Calculated properties

Compound, Space group, System, Functional, Remark, Result
ideal β-cristobalite GeO2, Fd-3m, -, r2SCAN, doubtful, hole effective mass mh* harmonically averaged over directions 1.953 m_0
NaAuO2, P-3m1, -, MACE-MPA-0 (machine-learned potential), -, formation enthalpy -0.54 eV per atom
rubidium europium magnesium fluoride Rb₄EuMg₃F₁₂, #166, -, PBE+U, -, largest local spin magnetic moment μ_spin 6.740 Bohr magnetons
potassium copper chromium nitride KCuCrN₂, #115, on the lattice of KCuWN2, optB88-vdW, doubtful, N(E) within ~0.2 eV of EF 0.380 states/eV per atom
lead zirconium tantalum oxide Pb₂ZrTaO₆, #123, -, PBE, -, formation enthalpy -2.38 eV per atom
gallium aluminum antimonide GaAlSb₂, #8, -, PBE, -, hole effective mass mh* harmonically averaged over directions 0.140 m_0
In₂GeSiO₇, #8, -1% biaxial strain in the (010) plane, PBEsol, -, CBM effective mass 0.30 m_0
Ga₃AlN₃P, #156, +0.75% biaxial strain in the (0001) plane, PBE, -, strain component in the direction normal to (0001) -0.357 %